DFT results

With HSE06 on r2SCAN geometries, we obtain for an O atom (bonded to 2 In and 2 Zn; 3.04 Å from the defect) at an O vacancy (charge 0; the missing O was bonded to 4 Zn; nearest metals Zn at 1.6 Å, Zn at 1.7 Å, Zn at 1.8 Å, Zn at 1.9 Å and Zn at 2.7 Å) in amorphous 1:3:6 indium-gallium-zinc oxide (remark: such values missed their lab check; a learned potential made the glass) a C_Q(¹⁷O) of 1.52 MHz.